An O atom (bonded to 3 In; 2.50 Å from the defect) at an O vacancy holding one H (charge -1; as H on metal; the missing O was bonded to 3 In and 1 Ga; nearest metals Ga at 1.7 Å, In at 2.0 Å, In at 2.4 Å, In at 2.7 Å and In at 2.9 Å) in In-Ga-O in the amorphous phase (In:Ga at. ratio 1:1) was studied in DFT-r2SCAN (remark: such values missed their lab check; a learned potential made the glass; the structure isn't a minimum in HSE06; it may ionize in a larger cell; metals trap two of the electrons, and in HSE06 such forms are almost never as stable as charge +1), where its C_Q(¹⁷O) equals 5.42 MHz and its EFG asymmetry parameter η equals 0.41.
A C atom (bonded to 3 H and N; one of 2 alike) of intact adsorbed HNMe2 on fluorinated m-HfO2(-111) at a coverage of 18.3 F atoms nm⁻² (coverage 0.76 per nm²) was studied in r2SCAN ΔSCF on r2SCAN+rVV10 geometries (remark: its lab check passed, but had no case like this; the surface is metastable, as it has a lower form; a bond of the surface opens), where its C 1s core ionization energy (relative to the vacuum level of the surface with no adsorbate, calibrated using one experimental peak) equals 291.62 eV.
A scandium–tantalum defect pair (Sc_{Hf}–Ta_{Hf}) in HfZrO4 (space group Pc, no. 7) (polar orthorhombic phase, Hf and Zr in alternate (001) planes, charge 0, atom: Ta with 7 O at 1.94 to 2.21 Å, part of the defect) was studied in HSE06 ΔSCF on r2SCAN geometries (remark: such values missed their lab check, which had only other elements; the frozen core may make Ta's shifts 10 to 20% too large), where its Ta 4f binding energy minus that of tantalum substituting for hafnium in charge state +1 equals -0.20 eV.
A surface N atom (bonded to 5 Ti, and to Al of the adsorbate; 0.2 Å above the adsorbate-free surface's top heavy atom; one of 2 alike) beside the adsorbed product of the step AlMe2(OiPr) → AlMe(OiPr)* + Me* on clean TiN(100) surface (coverage 0.86 per nm²) was studied in r2SCAN+rVV10 (remark: the program warned about the relaxation's electronic state; the product may have lower forms), where its shortest N-Ti bond distance equals 2.23 Å, its longest N–Ti bond length equals 2.26 Å and its N–Al bond length to the adsorbate equals 1.99 Å.
An ordered monolayer of the amine C8H19N (R-NH2 → RNH2*, R = octyl) on pristine (111) facet of Rh (5.36 molecules per nm², 1 per cell) was studied in optB88-vdW on rev-vdW-DF2 geometries (remark: not checked against measurements), where its grafting energy per molecule from the vapour onto the ungrafted surface (favourable when negative) equals -1.80 eV.
An O atom (bonded to 1 In and 2 Ga; to 1 In and 3 Ga without the defect; 3.50 Å from the defect) at interstitial H (charge -1; as a hydroxyl; nearest metals Ga at 2.4 Å, Ga at 2.6 Å, Ga at 2.7 Å, Ga at 2.7 Å and Ga at 2.8 Å) in amorphous In-Ga oxide (In:Ga = 1:5) was studied in HSE06 on r2SCAN geometries (remark: such values missed their lab check; a learned potential made the glass; metals trap two of the electrons, and in HSE06 such forms are almost never as stable as charge +1), where its C_Q(¹⁷O) equals 5.95 MHz.
Within rev-vdW-DF2//r2SCAN+rVV10, RuCp2 adsorbed on fluorinated rutile GeO2(110), with 5.6 terminal F and 5.6 bridging F per nm² (coverage 0.93 per nm², intact) (remark: not checked against measurements; the gap nearly closes, so it's sensitive to the cell and method; depends on the slab's thickness) is found to have an adsorption energy, defined as E(adsorbate/surface) − E(surface) − E(free adsorbate) of -1.05 eV.
Within DFT-HSE06, a carbon–phosphorus defect pair (C_{Si}–P_{Si}) in 4H-SiC (on the quasi-cubic site of Si and the quasi-cubic site of Si, net spin 0 μB at charge +1 and 1 μB at charge 0) (remark: one charge is never the lowest (negative U); from an extrapolated curve; such barriers missed their lab check, and real ones can be far lower) is found to have a classical electron-capture energy barrier from the crossing of the configuration-coordinate curves, initial charge +1 of 0.36 eV, a Marcus barrier for electron capture in charge state +1 of 0.23 eV, a classical hole-capture energy barrier from the crossing of the configuration-coordinate curves, initial charge 0 of 2.35 eV and a ΔE_b for h⁺ capture (Marcus), initial charge state 0 of 0.71 eV.